DFT results

breaking of the Si–O bond in the SiO2 model compound Si(OH)F2-OSi(OH)3 by the HO2⁻ ion (its O–O bond remaining unbroken) under aqueous conditions, 3 extra explicit H2O, [etchant] = 1 M, associative pathway by r2SCAN-D4/SMD//B3LYP-D4 (remark: this method missed its lab check) -> ΔG(INT3, adduct) vs. separated reactants at 25 °C -2.4 kJ mol⁻¹, ΔG_PC relative to isolated reactants (T = 25 °C) -45.6 kJ mol⁻¹
aqueous-phase Si–O bond scission in the SiO2 cluster model SiF3-OSiH3 by CH3COOH, 3 extra explicit H2O, [etchant] = 1 M, associative pathway by LC-ωPBE-D3(BJ)/SMD//B3LYP-D4 (remark: this method missed its lab check) -> ΔG(INT3, adduct) vs. separated reactants at 25 °C 30.7 kJ mol⁻¹, free energy of the Si–O bond-breaking transition state TS4 relative to the isolated reactants at 25 °C 53.9 kJ mol⁻¹, ΔG_PC relative to isolated reactants (T = 25 °C) 31.3 kJ mol⁻¹
the aqueous cleavage of the Si-H bond of SiH2(NH2)-H (a cluster model of hydrogen-rich nitride or polysilazane) by HF2⁻, 3 further explicit waters, etchant at 1 mol/L, associative path by PBE0-D3(BJ)/SMD//B3LYP-D4 (remark: this method missed its lab check) -> Gibbs free energy change ΔG from the free reactants to the 3rd intermediate (bond broken, central atom bearing a new group) at 25 °C 22.2 kJ mol⁻¹, free energy of the H-transfer transition state TS4 relative to the isolated reactants at 25 °C 32.4 kJ mol⁻¹, ΔG_PC relative to isolated reactants (T = 25 °C) -70.9 kJ mol⁻¹
cleavage of the Si–O bond in the Ga silicate model cluster SiF3-OGa(OH)2(H2O) by aqueous HF, 3 extra explicit H2O, [etchant] = 1 M, associative pathway by LC-ωPBE-D3(BJ)/SMD//B3LYP-D4 (remark: this method missed its lab check; includes the metal's uptake of water; the metal may hold too few waters; forms with a further bridge, which can be much lower, were left out) -> ΔG(INT3, adduct) vs. separated reactants at 25 °C -23.2 kJ mol⁻¹, ΔG(INT4) vs. separated reactants (adduct, 25 °C) -21.3 kJ mol⁻¹, relative Gibbs energy of transition state 5 (Si–O scission, 25 °C, separated reactants = 0) 14.7 kJ mol⁻¹, ΔG_PC relative to isolated reactants (T = 25 °C) -3.9 kJ mol⁻¹